{"compound": "Rb3Al2(PO4)3", "space_group": "Cmc21, #36", "method": "DFT-HSE06", "calculated smallest valence-to-conduction band separation at the same k-point [eV]": 6.28, "calculated band gap in the presence of spin-orbit coupling [eV]": 6.28}
{"compound": "TlCoTaS3", "space_group": "P21/m, #11", "method": "DFT-HSE06", "calculated smallest valence-to-conduction band separation at the same k-point [eV]": 0.88}
{"compound": "Li2HgGa2Cl6", "space_group": "P-1, #2", "method": "r2SCAN+rVV10", "calculated smallest valence-to-conduction band separation at the same k-point [eV]": 3.57, "calculated band gap in the presence of spin-orbit coupling [eV]": 3.38}
{"compound": "NbI4", "space_group": "Cmc21", "method": "DFT-HSE06", "calculated smallest valence-to-conduction band separation at the same k-point [eV]": 1.03, "calculated band gap in the presence of spin-orbit coupling [eV]": 0.76, "calculated lowest direct energy gap with spin–orbit effects [eV]": 0.80}
{"compound": "CrO3", "space_group": "P21/c, #14", "method": "DFT-HSE06", "calculated smallest valence-to-conduction band separation at the same k-point [eV]": 3.15, "calculated band gap in the presence of spin-orbit coupling [eV]": 3.14, "experimental value": "CrO3 (Ama2): optical gap = 2.0 eV"}
{"compound": "Li4RhOsO6", "space_group": "C2, #5", "method": "DFT-HSE06", "calculated smallest valence-to-conduction band separation at the same k-point [eV]": 2.60}
{"compound": "K4Pb9", "space_group": "P21/m, #11", "method": "DFT-HSE06", "calculated smallest valence-to-conduction band separation at the same k-point [eV]": 0.49, "calculated band gap in the presence of spin-orbit coupling [eV]": 0.60, "calculated lowest direct energy gap with spin–orbit effects [eV]": 0.60}
{"compound": "Na2TlSbF6", "space_group": "R3", "method": "DFT-HSE06", "calculated smallest valence-to-conduction band separation at the same k-point [eV]": 5.48, "calculated band gap in the presence of spin-orbit coupling [eV]": 5.23, "calculated lowest direct energy gap with spin–orbit effects [eV]": 5.35}
{"compound": "C10H10LiNO3", "space_group": "C2, #5", "method": "DFT-HSE06", "calculated smallest valence-to-conduction band separation at the same k-point [eV]": 2.98, "calculated band gap in the presence of spin-orbit coupling [eV]": 2.97}
{"compound": "RaS", "space_group": "Fm-3m, #225", "method": "r2SCAN+rVV10", "calculated smallest valence-to-conduction band separation at the same k-point [eV]": 2.68, "calculated band gap in the presence of spin-orbit coupling [eV]": 2.50}
{"compound": "NiCoP4O12", "space_group": "C2/c, #15", "method": "DFT-HSE06", "calculated smallest valence-to-conduction band separation at the same k-point [eV]": 5.05}
{"compound": "NH4CN7", "space_group": "P21", "method": "DFT-HSE06", "calculated smallest valence-to-conduction band separation at the same k-point [eV]": 4.77, "calculated band gap in the presence of spin-orbit coupling [eV]": 4.75}
{"compound": "MgGaBi", "space_group": "F-43m", "method": "DFT-HSE06", "calculated smallest valence-to-conduction band separation at the same k-point [eV]": 0.53, "calculated band gap in the presence of spin-orbit coupling [eV]": 0.00}
{"compound": "CaV2O6", "space_group": "C2/c, #15", "method": "DFT-HSE06", "calculated smallest valence-to-conduction band separation at the same k-point [eV]": 4.75, "calculated band gap in the presence of spin-orbit coupling [eV]": 4.70}
{"compound": "C8H11FN6O7", "space_group": "Cc", "method": "DFT-HSE06", "calculated smallest valence-to-conduction band separation at the same k-point [eV]": 3.56, "calculated band gap in the presence of spin-orbit coupling [eV]": 3.54}
{"compound": "CaZnO2", "space_group": "Pna21", "method": "GW (G0W0@r2SCAN)", "calculated smallest valence-to-conduction band separation at the same k-point [eV]": 4.39, "Z_VBM": 0.76, "quasiparticle renormalization factor Z at the CBM": 0.84, "calculated band gap in the presence of spin-orbit coupling [eV]": 4.39, "calculated lowest direct energy gap with spin–orbit effects [eV]": 4.39}